With r2SCAN meta-GGA, we obtain for NiPdCu6 (P4/mmm) a shear modulus G of 54.2 GPa, a tensile modulus of 147 GPa, a Poisson's ratio (μ) of 0.36, a ρ of 9.64 g/cm^3, an inverse volume compressibility of 173 GPa and a universal elastic anisotropy index of 1.6.

Calculations on C14 Laves phase Na2Ba with r2SCAN meta-GGA yield a shear modulus G of 4.8 GPa, a tensile modulus of 12.1 GPa, a Poisson's ratio (μ) of 0.26, a ρ of 2.15 g/cm^3, an inverse volume compressibility of 8.3 GPa and a universal elastic anisotropy index of 0.17.

With r²SCAN+rVV10, we obtain for Eu2CdAs2 (Cmc2_1) a shear modulus G of 27.6 GPa, a tensile modulus of 69.2 GPa, a Poisson's ratio (μ) of 0.25, a ρ of 7.06 g/cm^3, an inverse volume compressibility of 44.0 GPa and a universal elastic anisotropy index of 1.1.

With r2SCAN meta-GGA, we obtain for TaRh2Cu (Fm-3m) a shear modulus G of 62.9 GPa, a tensile modulus of 174 GPa, a Poisson's ratio (μ) of 0.38, a ρ of 13.2 g/cm^3, an inverse volume compressibility of 248 GPa and a universal elastic anisotropy index of 5.7.

With r²SCAN+rVV10, we obtain for CsAgPSe3 (P2_1/c) a shear modulus G of 7.8 GPa, a tensile modulus of 20.6 GPa, a Poisson's ratio (μ) of 0.32, a ρ of 4.78 g/cm^3, an inverse volume compressibility of 19.1 GPa and a universal elastic anisotropy index of 2.2.

With r2SCAN meta-GGA, we obtain for SrSnV2O8 (P-3m1) a shear modulus G of 27.9 GPa, a tensile modulus of 75.0 GPa, a Poisson's ratio (μ) of 0.34, a ρ of 3.93 g/cm^3, an inverse volume compressibility of 77.1 GPa and a universal elastic anisotropy index of 1.7.

Calculations on LaPtCu4 (P-6m2) with r2SCAN meta-GGA yield a shear modulus G of 40.1 GPa, a tensile modulus of 109 GPa, a Poisson's ratio (μ) of 0.36, a ρ of 10 g/cm^3, an inverse volume compressibility of 125 GPa and a universal elastic anisotropy index of 0.18.

With r2SCAN meta-GGA, we obtain for BaIrAl9 (P6_3/mmc) a shear modulus G of 39.4 GPa, a tensile modulus of 101 GPa, a Poisson's ratio (μ) of 0.29, a ρ of 4.56 g/cm^3, an inverse volume compressibility of 76.2 GPa and a universal elastic anisotropy index of 1.1.